{"formula": "hydroxylated anatase TiO2(001), with 4.7 terminal OH per nm²", "case": "surface Ti atom (bonded to 6 O; 1.5 Å below the adsorbate-free surface's top heavy atom) beside intact adsorbed Hf(OMe)4, coverage 0.78 per nm²", "xc": "r²SCAN ΔSCF on r²SCAN+rVV10 geometries", "remark": "its lab check passed, but had no case like this; the real surface's full reconstruction is left out; less sure for a transition metal in a compound", "E_B(Ti 2p3/2) − E_B(substrate Ti 2p3/2) [eV]": -0.04, "Ti 2p3/2 BE shift from the substrate line (initial-state part only) [eV]": -0.23, "ΔBE_final(Ti 2p3/2) vs. substrate peak [eV]": 0.19}
{"formula": "clean TiN(100)", "case": "surface Ti atom (bonded to 5 N, and to P of the adsorbate; 0.1 Å below the adsorbate-free surface's top heavy atom) beside reacted PCl3 (split into Cl2P (on Ti) and Cl (on Ti)), areal coverage of 0.86 per square nanometer", "xc": "r²SCAN ΔSCF on r²SCAN+rVV10 geometries", "remark": "its lab check passed, but had no case like this; other products may be lower", "E_B(Ti 2p3/2) − E_B(substrate Ti 2p3/2) [eV]": 0.05, "Ti 2p3/2 BE shift from the substrate line (initial-state part only) [eV]": 0.03, "ΔBE_final(Ti 2p3/2) vs. substrate peak [eV]": 0.02}